First-principles data

TiCoO3 in R3c, transition: Néel / r2SCAN+U fit to orders, Monte Carlo / antiferromagnetic ordering temperature T_N by total-energy mapping 30 K; vs experiment: TiCoO3 (ilmenite, R-3): Néel temperature = 37 K
Cu2KRbF6 in P4/m / r²SCAN / site magnetic moment (max.) 0.73 μB / net magnetization 0.00 T / energy by which FM order is favored over the best competing order -55 meV per magnetic atom
Ar2LuInF6 in Fm-3m / HSE06 / theoretical bandgap energy 7.77 eV
Cs2NiSnF6 in Fm-3m / r2SCAN+U / crystallographic density D_x 5.29 g/cm3 / formation energy with respect to competing phases 116 meV/atom
CuLi5F6 in C2/m / HSE06 / theoretical bandgap energy 4.25 eV
Pt4Ac3Ge4 in Immm / r²SCAN / magnetic moment 0.00 Bohr magnetons per atom
Al4U in Imma / r²SCAN / site magnetic moment (max.) 2.38 μB / net magnetization 0.00 T / absolute DOS spin polarization at E_F 0.0 % / energy by which FM order is favored over the best competing order -89 meV per magnetic atom
CoEu2Si3 in Fmmm / PBE / magnetic moment 2.15 Bohr magnetons per atom
Al2CdSe4 in Pmm2 / r²SCAN / crystallographic density D_x 4.36 g/cm3 / formation energy with respect to competing phases 70 meV/atom / E_coh 3.53 eV per atom; vs experiment: Al2CdSe4 (tetragonal, chalcopyrite type, I-4): density = 4.5 g/cm³ (experimental)
Ir4Ba3Ge4 in I-43m / r²SCAN / crystallographic density D_x 10.04 g/cm3 / formation energy with respect to competing phases 73 meV/atom / E_coh 5.16 eV per atom / electronic DOS g(E_F) 0.57 per eV per atom
Cs2CeCl6 in I4/m / PBE / magnetic moment 0.00 Bohr magnetons per atom
CsPF6 in R-3m / r2SCAN+rVV10 / crystallographic density D_x 3.65 g/cm3 / formation energy with respect to competing phases 6 meV/atom / E_coh 4.28 eV per atom
GaZn2Ge2As5 in C2 / r²SCAN / crystallographic density D_x 5.29 g/cm3 / formation energy with respect to competing phases 10 meV/atom / E_coh 3.05 eV per atom
NiBa2O4 in Pmn21 / r2SCAN+U / crystallographic density D_x 5.70 g/cm3 / formation energy with respect to competing phases 109 meV/atom
Zn5Ni3Co2 in Cmmm / r²SCAN / crystallographic density D_x 8.74 g/cm3 / formation energy with respect to competing phases 43 meV/atom / E_coh 3.22 eV per atom / electronic DOS g(E_F) 0.28 per eV per atom
MgCN2 in R-3m / r²SCAN / crystallographic density D_x 2.46 g/cm3 / formation energy with respect to competing phases -317 meV/atom / E_coh 5.48 eV per atom
AuMg7 in C2/m / r²SCAN / mean atomic volume 21.0 A^3/atom
PtLiCs2Cl6 in P4/mmm / r2SCAN+rVV10 / enthalpy of formation -1.69 eV per atom
ScBC3 in Pmc21 / PBE / magnetic moment 0.00 Bohr magnetons per atom
Nd2HgO4 in C2/m / r2SCAN+rVV10 (remark: 4f levels left out) / theoretical minimum direct energy gap 2.82 eV
LiPd2Sn6 in P4/mbm / r²SCAN / crystallographic density D_x 7.97 g/cm3 / formation energy with respect to competing phases 52 meV/atom / E_coh 3.52 eV per atom / electronic DOS g(E_F) 0.40 per eV per atom
α-Cu2As2O7 / r²SCAN / site magnetic moment (max.) 0.70 μB / net magnetization 0.00 T / energy by which FM order is favored over the best competing order -27 meV per magnetic atom
VNbO2F4 in P1 / r2SCAN+rVV10 / enthalpy of formation -3.19 eV per atom
Ni5Ca2B2 in R-3m / PBE / crystallographic density D_x 5.68 g/cm3 / formation energy with respect to competing phases 8 meV/atom / E_coh 4.80 eV per atom / electronic DOS g(E_F) 0.51 per eV per atom